Simulation summary

Within DFT-r2SCAN, Co diffusion along the Σ7 (0001) twist grain boundary in hcp Ru (remark: this method missed its lab check) is found to have an activation energy for migration of the Co–vacancy pair on Ru sites along [3-1-20] of 1.61 eV and an activation energy for migration of the Co–vacancy pair on Ru sites along [-15-40] of 1.61 eV. Within rev-vdW-DF2, the WCl5–Cl bond-breaking step WCl6* → WCl5* + Cl* on Si-terminated t-WSi2(112) with 4.8 CH3 nm⁻² preadsorbed (1.24 nm² cell) (remark: this method missed its lab check on clean surfaces' barriers; the barrier may be too high, as the path starts above the reactants' lowest state; the layer rearranges into a higher form than its reference, and a lower one may exist; any barrier to entering the layer is left out) is found to have an apparent activation energy relative to the gas-phase reactant of -0.25 eV. Within RPBE//r2SCAN+rVV10, the reaction O-H* + Al2Me6 → O-Al2Me5* + CH4 (first ligand exchange) on hydroxylated α-Al2O3(0001) surface with 15.3 nm⁻² of bridging OH (1.37 nm² cell) (remark: not checked against measurements) is found to have a ΔE from infinitely separated reactants to infinitely separated products of -1.16 eV, a ΔE_rxn (separated reactants → separated products, best site found) of -0.57 eV, an E(adsorbed products before desorption) − E(separated reactants) of -1.04 eV and a ΔE_des (gaseous product) of -0.12 eV. Within r2SCAN+rVV10, a 6-atom Pd cluster on bare GaAs(110) (lowest heaped or upright form) (remark: an atom lies within the surface) is found to have a shortest Pd-Pd bond length in the cluster of 2.66 angstrom, a shortest bond length to surface As of 2.35 angstrom, a Σq_Bader over the cluster atoms of -1.40 e, a Σm_Hirshfeld over the cluster atoms (spin only) of 0.0 Bohr magnetons and a cluster–substrate binding energy excluding the relaxation of the detached cluster (positive = bound) of 15.62 eV. Within DFT-HSE06, Sc on Si's site next to Si on C's site in 4H-SiC (P63mc) (in its lowest form at each charge) (remark: its two charges lie on unlike sites or axes; one charge is only metastable; not checked against measurements) is found to have a trap level Et − Ev (3+/+) of 0.95 eV, a pressure coefficient of the (+3/+1) transition level relative to the valence band maximum of 22 meV/GPa and a pressure coefficient of EC − ε(+3/+1) of -19 meV/GPa. The O atom (of those within 4 Å) whose 1s level changes most at an O vacancy holding one H (charge +1) in amorphous In-Ga-Zn oxide (In:Ga:Zn = 1:1:2) was studied in LAK ΔSCF on r2SCAN geometries (remark: not checked against measurements; a learned potential made the glass; without the cell's charged background, about 0.2 eV higher per unit of positive charge; some sites include a lasting rearrangement of the glass), where its ΔEB(O 1s) relative to the O average in the defect-free film (mean of the 5 sites coordinated to 1 In, 1 Ga and 2 Zn) equals 0.39 eV. Within r2SCAN+rVV10, one HCl molecule in amorphous phase of GeSe2 (at one cell's bottleneck, centred 1.69 Å from the nearest atom of the undisturbed glass, closest contact H to Se 2.20 Å) (remark: a learned potential made the glass; the gas only turns or shifts at the saddle; the barrier is only a lower bound for its path; a lower path may be missing; the top is approximate, as no saddle converged) is found to have a site-to-site jump distance across the barrier of 0.5 angstrom, a maximum displacement of any glass atom between the initial and final states of the hop of 1.9 angstrom, a hopping barrier for that one jump from its shallower minimum, using coarser settings of 0.00 eV and an energy barrier for that single jump from its lower-energy side at coarser settings of 0.62 eV. Within r2SCAN+rVV10, TiO2 (anatase, 16 f.u.) with Zn on 1 of the Ti sites and F on 2 of the O sites (lowest arrangement found, stress-free, space group P-4m2) (remark: not checked against measurements) is found to have a fraction of O character at the top of the valence band of 0.81, a fraction of Zn character at the top of the valence band of 0.14, a fraction of Ti character at the top of the valence band of 0.05 and a normalised weight w_Ti at the conduction band edge of 0.97. The ligand transfer F* + Al(C2H5)3 → C2H5* + AlF(C2H5)2, which hands C2H5 to a top Li atom (originally bonded to 5 F) on LiF(100) slab (1.18 nm² cell) was studied in RPBE//r2SCAN+rVV10 (remark: r2SCAN+rVV10 missed its lab check on barriers; a higher saddle may lie on the way; a lower path may exist; the saddle covers only part of the step), where its forward activation barrier starting from the adsorbed reactant equals 2.04 eV, its TS energy relative to separated reactants equals 2.09 eV, its Ea,rev (from an intermediate) equals 1.33 eV and its largest cumulative energy rise from any state to a later one on the reaction and desorption pathway equals 2.09 eV. A Ga atom (bonded to 4 O at 1.77 to 1.87 Å) in non-crystalline In-Ga oxide of metal composition In:Ga = 1:2 (defect-free, quenched sample 7) was studied in LAK on r2SCAN geometries (remark: such values missed their lab check; a learned potential made the glass; the sign means little, as η is near 1), where its ⁷¹Ga quadrupolar coupling constant C_Q equals -19.5 MHz. Within PBEsol (partly with r2SCAN force constants) + T-matrix, N on O's site in α-Ga2O3 (R-3c) (charge +5, N relaxed off the site, like an interstitial beside a vacancy) (remark: not checked against measurements; the defect's scattering is probably a little low; a charged defect's resonance can depend on the cell's size) is found to have a minimum resonant phonon-scattering frequency, sharp or broad, from the phase shifts δ(ω) of 2.6 THz. Oxygen trapped by the silicon vacancy in molybdenum disilicide (I4/mmm, No. 139) (O next to 2 Si and 1 Mo, including the vacancy's formation, O taken from H2O with release of H2, removed Si referred to the pure element) was studied in r2SCAN+rVV10 on rescaled r2SCAN geometries (remark: not checked against measurements; vacancy energies converge slowly with the cell's size in this crystal), where its E_sol (no ZPE) equals 3.94 eV and its E_sol incl. r2SCAN ZPE equals 3.72 eV.